Relaxed structures from a DFT study of the reaction O-Ta(NMe2)4* + H2 → O-TaH(NMe2)3* + HNMe2 (co-reactant's ligand exchange; following O-H* + Ta(NMe2)5 → O-Ta(NMe2)4* + HNMe2; the grafted Ta is bonded to one O of the surface) on α-cristobalite SiO2(101) with 4.9 single silanols per nm²

They can include metastable forms, forms that only their symmetry keeps from distorting, and reference structures, such as a clean host or a free molecule. Many lattices were held, and may come from another functional. Learned potentials proposed many of the starting structures, and made any amorphous part.

A slab (8 C, 39 H, 4 N, 64 O, 32 Si and 1 Ta atoms), relaxed in r2SCAN+rVV10 with the first 40 atoms held:
148
Lattice="12.8567 0 0 -2.0524 12.6918 0 0 0 27.5" pbc="T T F"
H 7.08 2.814 6
H 3.353 5.987 6
H -0.375 9.16 6
H 8.755 12.333 6
H 1.73 0.184 6.474
H 10.859 3.357 6.474
H 7.132 6.53 6.474
H 3.405 9.703 6.474
O 5.86 1.102 7.332
O 2.133 4.275 7.332
O 11.262 7.448 7.332
O 7.535 10.621 7.332
Si 6.589 2.542 7.355
Si 2.862 5.715 7.355
Si -0.866 8.888 7.355
Si 8.264 12.061 7.355
Si 2.254 0.294 7.843
O 9.266 0.518 7.774
Si 11.383 3.467 7.843
O 5.539 3.691 7.774
Si 7.656 6.64 7.843
O 1.812 6.864 7.774
Si 3.929 9.813 7.843
O 10.942 10.037 7.774
O 0 2.816 7.898
O 9.129 5.989 7.898
O 5.402 9.162 7.898
O 1.675 12.335 7.898
Si 5.232 0.017 8.345
O 2.383 1.84 8.29
Si 1.505 3.19 8.345
O 11.512 5.013 8.29
Si 10.634 6.363 8.345
O 7.785 8.186 8.29
Si 6.907 9.536 8.345
O 4.058 11.358 8.29
O 7.806 2.577 8.414
O 4.078 5.75 8.414
O 0.351 8.923 8.414
O 9.48 12.096 8.414
Si 9.106 1.719 8.85
Si 10.78 11.24 8.849
O 10.408 2.676 8.866
Si 5.376 4.891 8.857
O 6.682 5.845 8.868
Si 1.65 8.068 8.855
O 2.958 9.016 8.868
O -0.773 12.193 8.867
O 5.292 0.661 9.816
O 1.544 3.827 9.826
O 10.652 6.982 9.835
O 6.907 10.166 9.836
O 8.924 1.127 10.34
O 10.569 10.669 10.343
O 5.163 4.33 10.361
O 1.429 7.53 10.365
Si 4.628 0.357 11.248
O 0.08 2.144 11.213
O 1.817 11.616 11.172
Si 0.878 3.553 11.264
O 9.216 5.313 11.281
Si 10.001 6.732 11.288
O 5.518 8.452 11.262
Si 6.282 9.887 11.296
O 3.566 1.536 11.563
O -0.129 4.763 11.616
O 8.99 7.943 11.627
O 5.228 11.04 11.707
Si 9.399 1.32 11.874
Si 5.64 4.479 11.903
Si 1.931 7.692 11.897
Si 11.092 10.866 11.862
O -0.288 10.241 12.032
O 10.88 0.72 12.12
O 7.121 3.873 12.098
O 3.401 7.055 12.064
O 9.5 2.882 12.273
Si 1.245 10.64 12.339
O -1.635 12.429 12.259
O 5.773 0.39 12.382
Si 12.423 1.106 12.356
O 2.037 3.53 12.395
Si 8.66 4.258 12.385
O 5.731 6.026 12.363
O 11.174 6.741 12.401
Si 4.939 7.431 12.384
O 2.062 9.243 12.359
O 7.46 9.896 12.406
Si 3.346 2.637 12.729
O 8.367 0.508 12.806
O 4.617 3.635 12.84
Si -0.364 5.881 12.765
Si 8.807 9.074 12.779
O 10.062 10.091 12.834
Si 5.022 12.21 12.825
O 0.899 6.891 12.854
O 1.39 11.458 13.737
O -0.213 1.806 13.819
O 8.787 4.896 13.876
O 5.174 8.076 13.862
H 5.125 9.037 13.949
H 3.239 0.905 14.114
H 0.697 1.769 14.148
O 3.021 1.852 14.124
O -0.675 5.15 14.186
H 9.678 5.102 14.188
H -0.438 4.216 14.253
O 8.702 8.406 14.251
O 4.788 11.596 14.279
H 8.026 7.73 14.371
H 2.051 11.207 14.427
H 6.937 2.461 14.566
H 7.103 11.942 14.786
H 8.195 1.344 15.122
H 2.064 8.994 15.191
C 7.353 1.956 15.449
H 7.798 10.418 15.361
H 3.764 9.02 15.678
C 7.378 11.381 15.676
H 4.743 2.517 15.924
C 2.761 9.339 15.969
N 6.339 1.15 16.111
H 7.734 2.73 16.13
N 2.696 10.787 16.143
H 0.59 10.876 16.057
H 8.175 11.934 16.196
Ta 4.398 11.886 16.258
N 6.242 11.185 16.572
C 5.301 1.981 16.7
C 1.413 11.199 16.706
H 1.361 12.288 16.789
H 2.498 8.814 16.899
H 4.6 1.374 17.277
H 5.747 2.723 17.378
H 7.142 9.488 17.432
C 6.682 10.438 17.739
H 1.245 10.768 17.7
H 7.445 10.998 18.302
N 4.091 11.98 18.265
H 7.333 1.021 18.446
H 5.853 10.215 18.409
H 3.055 10.173 18.589
C 6.852 0.27 19.074
C 3.467 11.014 19.145
H 2.661 11.47 19.742
H 5.577 12.48 19.686
H 6.165 0.779 19.767
H 4.195 10.609 19.866

A slab (8 C, 39 H, 4 N, 64 O, 32 Si and 1 Ta atoms), relaxed in r2SCAN+rVV10 with the first 40 atoms held:
148
Lattice="12.8567 0 0 -2.0524 12.6918 0 0 0 27.5" pbc="T T F"
H 7.08 2.814 6
H 3.353 5.987 6
H -0.375 9.16 6
H 8.755 12.333 6
H 1.73 0.184 6.474
H 10.859 3.357 6.474
H 7.132 6.53 6.474
H 3.405 9.703 6.474
O 5.86 1.102 7.332
O 2.133 4.275 7.332
O 11.262 7.448 7.332
O 7.535 10.621 7.332
Si 6.589 2.542 7.355
Si 2.862 5.715 7.355
Si -0.866 8.888 7.355
Si 8.264 12.061 7.355
Si 2.254 0.294 7.843
O 9.266 0.518 7.774
Si 11.383 3.467 7.843
O 5.539 3.691 7.774
Si 7.656 6.64 7.843
O 1.812 6.864 7.774
Si 3.929 9.813 7.843
O 10.942 10.037 7.774
O 0 2.816 7.898
O 9.129 5.989 7.898
O 5.402 9.162 7.898
O 1.675 12.335 7.898
Si 5.232 0.017 8.345
O 2.383 1.84 8.29
Si 1.505 3.19 8.345
O 11.512 5.013 8.29
Si 10.634 6.363 8.345
O 7.785 8.186 8.29
Si 6.907 9.536 8.345
O 4.058 11.358 8.29
O 7.806 2.577 8.414
O 4.078 5.75 8.414
O 0.351 8.923 8.414
O 9.48 12.096 8.414
Si 9.106 1.72 8.852
O 10.408 2.677 8.865
Si 5.377 4.888 8.852
O 6.678 5.847 8.867
Si 1.651 8.069 8.861
O 2.958 9.017 8.865
Si 10.778 11.239 8.852
O -0.774 12.192 8.867
O 5.289 0.659 9.818
O 1.524 3.837 9.821
O 10.677 6.999 9.823
O 6.882 10.158 9.839
O 5.182 4.274 10.337
O 10.552 10.674 10.348
O 8.926 1.152 10.352
O 1.454 7.55 10.384
Si 4.603 0.393 11.248
O 0.047 2.176 11.227
O 9.133 5.376 11.205
Si 9.963 6.769 11.242
O 1.778 11.659 11.192
Si 0.843 3.588 11.255
O 5.446 8.542 11.339
Si 6.239 9.958 11.31
O 3.546 1.593 11.52
O 8.971 8.003 11.538
O -0.163 4.807 11.588
O 5.255 11.181 11.674
Si 9.379 1.393 11.888
Si 5.625 4.492 11.878
Si 1.897 7.748 11.934
Si 11.051 10.881 11.875
O -0.327 10.277 12.061
O 10.844 0.779 12.172
O 9.514 2.971 12.232
O 7.107 3.914 12.167
O 5.716 6.062 12.217
O 3.358 7.116 12.188
O -1.695 12.447 12.265
O 5.728 0.446 12.403
Si 12.396 1.141 12.377
O 2.003 3.583 12.384
Si 8.652 4.329 12.352
O 11.096 6.754 12.399
Si 4.917 7.452 12.421
O 2.009 9.3 12.385
O 7.439 9.965 12.4
Si 1.201 10.704 12.377
Si 3.309 2.677 12.698
Si -0.419 5.916 12.742
Si 8.752 9.086 12.725
O 8.312 0.663 12.844
O 4.579 3.682 12.822
O 10.024 10.083 12.843
Si 5.013 12.306 12.833
O 0.826 6.942 12.85
O -0.201 1.837 13.835
O 8.898 5.028 13.813
O 1.311 11.554 13.752
O 5.152 7.988 13.935
H 3.134 0.904 14.027
H 0.721 1.806 14.134
O 2.959 1.862 14.07
H 9.817 5.002 14.122
O 8.447 8.29 14.115
O -0.758 5.164 14.151
H 8.73 7.367 14.161
H 6.071 8.103 14.213
H -0.421 4.265 14.256
O 4.811 11.659 14.272
H 1.987 11.406 14.487
H 8.155 2.606 14.93
H 5.66 2.793 14.858
H 6.373 10.149 14.862
H 3.699 9.464 15.111
H 1.943 9.293 15.242
H 7.91 10.679 15.566
C 5.66 2.29 15.832
C 2.84 9.672 15.753
C 6.906 10.293 15.798
H 8.881 1.312 15.9
N 6.779 1.377 15.943
H 4.708 1.76 15.928
C 8.068 2.041 15.866
N 2.719 11.109 16.019
H 0.623 11.128 16.237
Ta 4.496 12.146 16.205
H 7.042 9.322 16.295
H 5.699 3.063 16.614
H 8.192 2.75 16.699
H 2.947 9.096 16.685
N 6.187 11.216 16.666
C 1.524 11.389 16.81
H 1.47 12.449 17.066
H 1.503 10.808 17.741
H 7.953 11.726 17.687
C 6.932 11.383 17.906
N 4.088 12.462 18.167
H 6.493 1.832 18.346
H 7.022 10.428 18.445
H 3.728 10.402 18.466
H 6.457 12.113 18.559
C 6.239 0.974 18.966
C 3.804 11.332 19.036
H 5.293 1.184 19.489
H 2.867 11.474 19.595
H 7.013 0.873 19.745
H 4.606 11.201 19.78

A slab (6 C, 34 H, 3 N, 64 O, 32 Si and 1 Ta atoms), relaxed in r2SCAN+rVV10 with the first 40 atoms held:
140
Lattice="12.8567 0 0 -2.0524 12.6918 0 0 0 27.5" pbc="T T F"
H 7.08 2.814 6
H 3.353 5.987 6
H -0.375 9.16 6
H 8.755 12.333 6
H 1.73 0.184 6.474
H 10.859 3.357 6.474
H 7.132 6.53 6.474
H 3.405 9.703 6.474
O 5.86 1.102 7.332
O 2.133 4.275 7.332
O 11.262 7.448 7.332
O 7.535 10.621 7.332
Si 6.589 2.542 7.355
Si 2.862 5.715 7.355
Si -0.866 8.888 7.355
Si 8.264 12.061 7.355
Si 2.254 0.294 7.843
O 9.266 0.518 7.774
Si 11.383 3.467 7.843
O 5.539 3.691 7.774
Si 7.656 6.64 7.843
O 1.812 6.864 7.774
Si 3.929 9.813 7.843
O 10.942 10.037 7.774
O 0 2.816 7.898
O 9.129 5.989 7.898
O 5.402 9.162 7.898
O 1.675 12.335 7.898
Si 5.232 0.017 8.345
O 2.383 1.84 8.29
Si 1.505 3.19 8.345
O 11.512 5.013 8.29
Si 10.634 6.363 8.345
O 7.785 8.186 8.29
Si 6.907 9.536 8.345
O 4.058 11.358 8.29
O 7.806 2.577 8.414
O 4.078 5.75 8.414
O 0.351 8.923 8.414
O 9.48 12.096 8.414
Si 9.109 1.721 8.848
Si 10.775 11.237 8.85
O 10.408 2.679 8.865
Si 5.378 4.89 8.852
O 6.679 5.849 8.866
Si 1.652 8.067 8.86
O 2.956 9.02 8.865
O -0.775 12.188 8.868
O 5.243 0.66 9.825
O 1.538 3.829 9.825
O 10.664 7.007 9.823
O 6.911 10.166 9.832
O 8.943 1.144 10.347
O 5.198 4.285 10.34
O 10.515 10.659 10.333
O 1.474 7.513 10.371
O 0.108 2.141 11.238
O 9.19 5.348 11.223
O 1.776 11.654 11.228
Si 4.584 0.391 11.274
Si 0.877 3.568 11.268
Si 9.989 6.758 11.26
O 5.479 8.528 11.307
Si 6.267 9.943 11.292
O 3.559 1.589 11.636
O -0.154 4.767 11.601
O 8.972 7.962 11.604
O 5.264 11.16 11.633
Si 11.068 10.834 11.844
Si 9.436 1.372 11.872
Si 5.674 4.504 11.872
Si 1.936 7.708 11.916
O -0.322 10.186 11.945
O 10.897 0.75 12.143
O 7.15 3.9 12.138
O 9.556 2.941 12.241
O 5.785 6.074 12.216
O 3.406 7.092 12.17
O -1.647 12.394 12.241
O 2.036 9.261 12.348
O 5.762 0.443 12.385
Si 12.456 1.092 12.373
O 2.032 3.593 12.401
Si 8.694 4.3 12.361
O 11.144 6.754 12.394
Si 4.959 7.449 12.408
O 7.454 9.973 12.393
Si 1.179 10.639 12.359
Si -0.386 5.894 12.743
Si 8.757 9.089 12.749
O 8.369 0.621 12.822
Si 3.352 2.73 12.77
O 4.633 3.72 12.83
O 0.881 6.892 12.842
O 10.049 10.058 12.841
Si 5.051 12.308 12.753
O -0.152 1.76 13.841
O 8.921 4.976 13.833
O 1.203 11.402 13.766
O 5.198 8.028 13.908
H 9.84 4.963 14.144
H 0.762 1.712 14.163
O 2.999 2.08 14.218
O -0.742 5.168 14.162
H 6.123 8.16 14.16
O 8.4 8.368 14.17
O 4.841 11.634 14.209
H -0.357 4.296 14.314
H 8.737 7.473 14.3
H 3.559 1.376 14.58
H 1.787 11.174 14.557
H 8.5 2.214 15.14
H 6.39 3.328 15.155
H 2.301 8.894 15.526
H 3.952 9.473 15.497
H 8.672 0.57 15.753
N 6.723 1.405 15.946
C 8.18 1.531 15.938
Ta 4.097 12.201 15.88
H 4.685 0.5 15.959
H 5.016 2.62 16.032
C 6.101 2.711 16.017
C 3.006 9.559 16.045
N 2.506 10.936 16.044
H 6.23 10.194 16.276
H 0.508 10.353 16.39
H 0.873 12.06 16.72
C 1.262 11.044 16.791
H 8.547 1.922 16.898
H 6.423 3.247 16.924
H 3.156 9.181 17.066
C 6.153 10.545 17.31
N 5.138 11.575 17.43
H 7.14 10.93 17.604
H 5.927 9.675 17.943
H 1.411 10.797 17.852
H 6.31 0.231 18.771
C 5.011 12.129 18.76
H 5.963 12.56 19.105
H 4.705 11.364 19.487

A slab (6 C, 34 H, 3 N, 64 O, 32 Si and 1 Ta atoms), relaxed in r2SCAN+rVV10 with the first 40 atoms held:
140
Lattice="12.8567 0 0 -2.0524 12.6918 0 0 0 27.5" pbc="T T F"
H 7.08 2.814 6
H 3.353 5.987 6
H -0.375 9.16 6
H 8.755 12.333 6
H 1.73 0.184 6.474
H 10.859 3.357 6.474
H 7.132 6.53 6.474
H 3.405 9.703 6.474
O 5.86 1.102 7.332
O 2.133 4.275 7.332
O 11.262 7.448 7.332
O 7.535 10.621 7.332
Si 6.589 2.542 7.355
Si 2.862 5.715 7.355
Si -0.866 8.888 7.355
Si 8.264 12.061 7.355
Si 2.254 0.294 7.843
O 9.266 0.518 7.774
Si 11.383 3.467 7.843
O 5.539 3.691 7.774
Si 7.656 6.64 7.843
O 1.812 6.864 7.774
Si 3.929 9.813 7.843
O 10.942 10.037 7.774
O 0 2.816 7.898
O 9.129 5.989 7.898
O 5.402 9.162 7.898
O 1.675 12.335 7.898
Si 5.232 0.017 8.345
O 2.383 1.84 8.29
Si 1.505 3.19 8.345
O 11.512 5.013 8.29
Si 10.634 6.363 8.345
O 7.785 8.186 8.29
Si 6.907 9.536 8.345
O 4.058 11.358 8.29
O 7.806 2.577 8.414
O 4.078 5.75 8.414
O 0.351 8.923 8.414
O 9.48 12.096 8.414
Si 9.109 1.721 8.848
Si 10.775 11.237 8.85
O 10.408 2.68 8.865
Si 5.378 4.89 8.852
O 6.679 5.848 8.866
Si 1.652 8.067 8.86
O 2.956 9.02 8.865
O -0.775 12.189 8.868
O 5.245 0.659 9.826
O 1.537 3.831 9.824
O 10.661 7.007 9.823
O 6.909 10.168 9.831
O 8.943 1.142 10.347
O 5.197 4.283 10.339
O 10.518 10.658 10.334
O 1.477 7.515 10.373
O 0.099 2.149 11.236
O 9.182 5.355 11.228
O 1.768 11.657 11.224
Si 4.582 0.392 11.272
Si 0.873 3.573 11.266
Si 9.984 6.763 11.261
O 5.475 8.532 11.304
Si 6.262 9.947 11.29
O 3.557 1.593 11.629
O -0.155 4.776 11.598
O 8.971 7.97 11.604
O 5.258 11.164 11.629
Si 11.065 10.841 11.847
Si 9.43 1.374 11.873
Si 5.671 4.504 11.872
Si 1.935 7.715 11.919
O -0.326 10.192 11.959
O 10.892 0.754 12.15
O 7.146 3.901 12.142
O 9.551 2.944 12.235
O 5.78 6.074 12.211
O 3.405 7.101 12.181
O -1.651 12.402 12.237
O 2.033 9.269 12.349
O 5.754 0.441 12.389
Si 12.45 1.1 12.372
O 2.028 3.597 12.398
Si 8.69 4.303 12.363
O 11.141 6.759 12.394
Si 4.961 7.453 12.407
O 7.448 9.979 12.391
Si 1.177 10.648 12.362
Si -0.389 5.9 12.742
Si 8.752 9.098 12.749
O 8.361 0.624 12.821
Si 3.347 2.73 12.764
O 4.628 3.72 12.83
O 0.877 6.899 12.842
O 10.042 10.068 12.843
Si 5.045 12.307 12.755
O -0.151 1.77 13.839
O 8.92 4.971 13.837
O 1.215 11.42 13.765
O 5.219 8.029 13.905
H 9.84 4.959 14.144
H 6.148 8.157 14.147
H 0.765 1.727 14.154
O 2.99 2.072 14.208
O -0.743 5.171 14.16
O 8.388 8.377 14.169
O 4.843 11.627 14.208
H -0.358 4.299 14.311
H 8.748 7.495 14.317
H 3.52 1.33 14.537
H 1.789 11.174 14.564
H 8.462 2.184 15.118
H 6.335 3.283 15.183
H 2.252 8.871 15.431
H 3.911 9.424 15.36
H 8.667 0.56 15.781
C 8.163 1.519 15.939
C 2.989 9.504 15.946
Ta 4.1 12.162 15.894
H 4.686 0.452 16.009
N 6.708 1.369 15.974
N 2.509 10.887 16.017
H 4.984 2.556 16.082
C 6.067 2.665 16.051
H 5.97 9.948 16.347
H 0.517 10.303 16.392
C 1.286 10.972 16.802
H 0.903 11.993 16.784
H 8.534 1.946 16.882
H 3.166 9.08 16.945
H 6.393 3.208 16.951
C 6.005 10.381 17.351
N 5.155 11.557 17.443
H 7.053 10.643 17.56
H 1.462 10.681 17.848
H 5.701 9.603 18.065
H 6.673 0.435 18.727
C 5.229 12.218 18.73
H 6.266 12.498 18.968
H 4.865 11.567 19.536

A slab (6 C, 34 H, 3 N, 64 O, 32 Si and 1 Ta atoms), relaxed in r2SCAN+rVV10 with the first 40 atoms held:
140
Lattice="12.8567 0 0 -2.0524 12.6918 0 0 0 27.5" pbc="T T F"
H 7.08 2.814 6
H 3.353 5.987 6
H -0.375 9.16 6
H 8.755 12.333 6
H 1.73 0.184 6.474
H 10.859 3.357 6.474
H 7.132 6.53 6.474
H 3.405 9.703 6.474
O 5.86 1.102 7.332
O 2.133 4.275 7.332
O 11.262 7.448 7.332
O 7.535 10.621 7.332
Si 6.589 2.542 7.355
Si 2.862 5.715 7.355
Si -0.866 8.888 7.355
Si 8.264 12.061 7.355
Si 2.254 0.294 7.843
O 9.266 0.518 7.774
Si 11.383 3.467 7.843
O 5.539 3.691 7.774
Si 7.656 6.64 7.843
O 1.812 6.864 7.774
Si 3.929 9.813 7.843
O 10.942 10.037 7.774
O 0 2.816 7.898
O 9.129 5.989 7.898
O 5.402 9.162 7.898
O 1.675 12.335 7.898
Si 5.232 0.017 8.345
O 2.383 1.84 8.29
Si 1.505 3.19 8.345
O 11.512 5.013 8.29
Si 10.634 6.363 8.345
O 7.785 8.186 8.29
Si 6.907 9.536 8.345
O 4.058 11.358 8.29
O 7.806 2.577 8.414
O 4.078 5.75 8.414
O 0.351 8.923 8.414
O 9.48 12.096 8.414
Si 9.109 1.721 8.847
Si 10.774 11.237 8.85
O 10.408 2.68 8.865
Si 5.379 4.89 8.852
O 6.679 5.849 8.866
Si 1.652 8.067 8.86
O 2.956 9.019 8.865
O -0.775 12.188 8.868
O 5.243 0.656 9.828
O 1.538 3.828 9.826
O 10.664 7.011 9.822
O 6.914 10.165 9.831
O 8.944 1.142 10.344
O 5.2 4.287 10.341
O 10.515 10.656 10.332
O 1.474 7.513 10.371
O 0.113 2.141 11.244
O 9.193 5.351 11.221
O 1.777 11.653 11.238
Si 4.588 0.39 11.28
Si 0.882 3.567 11.271
Si 9.99 6.761 11.259
O 5.479 8.531 11.308
Si 6.269 9.944 11.291
O 3.567 1.591 11.644
O -0.149 4.767 11.605
O 8.973 7.963 11.607
O 5.268 11.164 11.627
Si 11.07 10.831 11.843
Si 9.44 1.373 11.867
Si 5.681 4.508 11.871
Si 1.938 7.708 11.916
O -0.321 10.181 11.942
O 10.9 0.747 12.137
O 7.156 3.903 12.137
O 9.563 2.942 12.231
O 5.791 6.077 12.216
O 3.409 7.091 12.167
O -1.643 12.392 12.237
O 2.039 9.261 12.349
O 5.765 0.437 12.393
Si 12.458 1.088 12.373
O 2.037 3.592 12.403
Si 8.701 4.301 12.358
O 11.148 6.757 12.39
Si 4.961 7.451 12.407
O 7.455 9.976 12.393
Si 1.177 10.635 12.364
Si -0.384 5.896 12.743
O 8.372 0.626 12.819
Si 3.36 2.734 12.776
O 4.641 3.724 12.832
O 0.884 6.893 12.844
Si 8.758 9.092 12.751
O 10.05 10.059 12.842
Si 5.06 12.307 12.752
O -0.157 1.748 13.846
O 8.932 4.97 13.831
O 1.179 11.388 13.776
O 5.196 8.03 13.908
H 9.853 4.963 14.136
H 0.754 1.696 14.173
O 3.013 2.092 14.228
O -0.746 5.174 14.163
H 6.122 8.162 14.16
O 8.396 8.374 14.173
O 4.866 11.627 14.207
H -0.353 4.308 14.324
H 8.747 7.487 14.315
H 3.598 1.42 14.61
H 1.793 11.217 14.558
H 8.637 2.182 15.112
H 6.561 3.329 15.09
H 3.89 9.495 15.45
H 2.217 8.987 15.532
H 8.781 0.545 15.755
N 6.841 1.416 15.922
C 8.302 1.516 15.918
Ta 4.154 12.23 15.881
H 4.775 0.579 15.964
H 5.163 2.67 15.97
C 6.249 2.737 15.962
C 2.967 9.619 16.029
N 2.522 11.016 16.043
H 6.024 10.007 16.338
H 0.51 10.506 16.413
C 1.294 11.164 16.81
H 0.943 12.195 16.753
H 8.667 1.921 16.873
H 6.575 3.284 16.86
H 3.131 9.23 17.043
C 6.06 10.444 17.341
N 5.201 11.613 17.43
H 7.107 10.712 17.546
H 1.45 10.904 17.867
H 5.763 9.666 18.058
H 6.695 0.486 18.707
C 5.257 12.274 18.718
H 6.289 12.562 18.966
H 4.889 11.62 19.521

A slab (6 C, 34 H, 3 N, 64 O, 32 Si and 1 Ta atoms), relaxed in r2SCAN+rVV10 with the first 40 atoms held:
140
Lattice="12.8567 0 0 -2.0524 12.6918 0 0 0 27.5" pbc="T T F"
H 7.08 2.814 6
H 3.353 5.987 6
H -0.375 9.16 6
H 8.755 12.333 6
H 1.73 0.184 6.474
H 10.859 3.357 6.474
H 7.132 6.53 6.474
H 3.405 9.703 6.474
O 5.86 1.102 7.332
O 2.133 4.275 7.332
O 11.262 7.448 7.332
O 7.535 10.621 7.332
Si 6.589 2.542 7.355
Si 2.862 5.715 7.355
Si -0.866 8.888 7.355
Si 8.264 12.061 7.355
Si 2.254 0.294 7.843
O 9.266 0.518 7.774
Si 11.383 3.467 7.843
O 5.539 3.691 7.774
Si 7.656 6.64 7.843
O 1.812 6.864 7.774
Si 3.929 9.813 7.843
O 10.942 10.037 7.774
O 0 2.816 7.898
O 9.129 5.989 7.898
O 5.402 9.162 7.898
O 1.675 12.335 7.898
Si 5.232 0.017 8.345
O 2.383 1.84 8.29
Si 1.505 3.19 8.345
O 11.512 5.013 8.29
Si 10.634 6.363 8.345
O 7.785 8.186 8.29
Si 6.907 9.536 8.345
O 4.058 11.358 8.29
O 7.806 2.577 8.414
O 4.078 5.75 8.414
O 0.351 8.923 8.414
O 9.48 12.096 8.414
Si 9.109 1.722 8.847
Si 10.775 11.237 8.85
O 10.409 2.679 8.866
Si 5.379 4.89 8.851
O 6.68 5.849 8.867
Si 1.652 8.067 8.86
O 2.956 9.02 8.865
O -0.775 12.188 8.868
O 5.243 0.655 9.828
O 1.54 3.829 9.826
O 10.668 7.008 9.823
O 6.912 10.167 9.831
O 8.942 1.144 10.345
O 5.2 4.285 10.339
O 10.514 10.659 10.334
O 1.474 7.513 10.371
O 0.118 2.136 11.24
O 9.199 5.343 11.22
O 1.782 11.65 11.24
Si 4.59 0.387 11.279
Si 0.885 3.563 11.271
Si 9.995 6.754 11.26
O 5.485 8.524 11.303
Si 6.272 9.939 11.292
O 3.567 1.586 11.644
O -0.148 4.76 11.607
O 8.976 7.955 11.605
O 5.267 11.153 11.641
Si 11.07 10.83 11.844
Si 9.44 1.37 11.868
Si 5.681 4.502 11.87
Si 1.939 7.705 11.915
O -0.32 10.18 11.94
O 10.902 0.744 12.132
O 7.158 3.897 12.133
O 9.564 2.938 12.24
O 5.792 6.071 12.218
O 3.411 7.088 12.163
O -1.643 12.389 12.245
O 5.768 0.437 12.39
Si 12.458 1.087 12.371
O 2.04 3.589 12.403
Si 8.701 4.297 12.357
O 11.151 6.751 12.393
Si 4.964 7.446 12.403
O 2.039 9.257 12.352
O 7.459 9.968 12.392
Si 1.178 10.632 12.364
Si -0.381 5.89 12.745
Si 8.762 9.084 12.75
O 8.376 0.619 12.819
Si 3.361 2.729 12.776
O 4.643 3.717 12.831
O 0.887 6.888 12.844
O 10.053 10.053 12.842
Si 5.06 12.304 12.757
O -0.162 1.755 13.842
O 8.926 4.973 13.829
O 1.18 11.385 13.777
O 5.201 8.027 13.903
H 9.845 4.963 14.14
H 0.748 1.703 14.172
O 3.01 2.087 14.227
O -0.739 5.167 14.166
H 6.127 8.162 14.153
O 8.403 8.36 14.17
O 4.86 11.642 14.219
H -0.356 4.294 14.316
H 8.734 7.462 14.294
H 3.584 1.404 14.608
H 1.791 11.2 14.557
H 8.503 2.256 15.061
H 6.392 3.362 15.131
H 3.916 9.491 15.408
H 2.255 8.952 15.504
H 8.705 0.625 15.703
N 6.751 1.445 15.923
C 8.208 1.585 15.877
Ta 4.123 12.241 15.886
H 4.713 0.548 15.981
H 5.042 2.651 16.046
C 6.125 2.748 16.002
C 3.001 9.589 16.001
N 2.531 10.977 16.046
H 5.941 9.999 16.394
H 0.531 10.414 16.401
H 8.589 2.001 16.821
C 1.299 11.084 16.812
H 0.924 12.106 16.775
H 6.467 3.289 16.898
H 3.183 9.184 17.007
C 6.029 10.486 17.37
N 5.199 11.678 17.437
H 7.088 10.744 17.514
H 1.459 10.806 17.864
H 5.751 9.752 18.139
H 6.816 0.633 18.658
C 5.346 12.401 18.683
H 6.4 12.66 18.863
H 5.001 11.801 19.538
